First-principles data

According to r²SCAN, against HSE06's band edges, interstitial H in CaTa2O6 (Pbcn) has a defect's donor level, below the conduction-band bottom of 1.35 eV, a defect's acceptor level, above the valence-band top of 4.64 eV, a defect's deepest level, from the nearer band edge of 1.35 eV and a formation energy of interstitial H⁺ at the valence-band top, from H2 gas of -2.52 eV. At the DFT-PBEsol level, Mg$_8$Cu$_9$Be$_4$ (P1, #1) shows a shear modulus of 43 GPa and a Young's modulus of 111 GPa.